DFT results

## Pt3Nb (P4/mmm), cell parameters taken from MoPt3
DFT (r2SCAN) results
DOS near E_F (about ±0.2 eV): 0.697 states/eV per atom
average Fermi velocity: 6.347 10⁵ m/s

## Mo3ZrC2N2 (Pmmm), cell parameters taken from ZrNb3C2N2
hybrid DFT (HSE06) results
DOS near E_F (about ±0.2 eV): 0.529 states/eV per atom

## CrNiF6 (R-3)
MS-B86bl results
remark: not the ground state
DOS near E_F (about ±0.2 eV): 0.575 states/eV per atom
spin polarization P close to the Fermi level: 99.98 %
maximum atom-resolved spin moment: 2.212 μB

## Nb2TiSiC4 (P3m1), +4.5% shear strain between [1-100] and [0001]
LAK results
DOS near E_F (about ±0.2 eV): 0.412 states/eV per atom

## Sc2Y2CSb2 (I4/mmm)
rVV10 results
DOS near E_F (about ±0.2 eV): 0.960 states/eV per atom

## PtTiSe3Te (P3m1)
vdW-DF2 results
DOS near E_F (about ±0.2 eV): 0.533 states/eV per atom

## MgNiRuZr (F-43m), cell parameters taken from ZrRuNiIn
BEEF-vdW results
DOS near E_F (about ±0.2 eV): 0.399 states/eV per atom
average Fermi velocity: 3.167 10⁵ m/s

## PtRh2Ru (I-4m2)
HSEsol results
DOS near E_F (about ±0.2 eV): 0.905 states/eV per atom
average Fermi velocity: 5.717 10⁵ m/s